Calculated properties

According to GGA-PBEsol, the (010) surface of Mg5Rh6Si [Cmmm] (6.4 Å film) has a vacuum work function of 4.2 eV.

According to HSE06, the (110) surface of Hf3Fe2Cu [P4/mmm] (4.4 Å film) (remark: doubtful) has an electronic density of states near the Fermi level (within about 0.2 eV) of 0.529 states/eV per atom.